Computed values

In2GaP2Sb in Cm, no. 8
functional: HSE06
remark: doubtful
hole eff. mass (directional harmonic avg.): 0.128 m0

CdZn5Se3Te3 in P3m1, no. 156
functional: r2SCAN
hole eff. mass (directional harmonic avg.): 0.339 m0

Al4CS4 in Cmc21, no. 36
functional: PBEsol
hole eff. mass (directional harmonic avg.): 0.839 m0
Hill shear modulus: 36.39 GPa
VRH Young's modulus: 92.59 GPa
maximum zone-centre vibrational frequency of the computational cell: 727.8 cm^-1
VRH Poisson's ratio: 0.272
longitudinal wave speed cL in a polycrystal: 7.057 km s⁻¹

CdZn3STe3 in Amm2, no. 38
functional: HSE06
hole eff. mass (directional harmonic avg.): 0.257 m0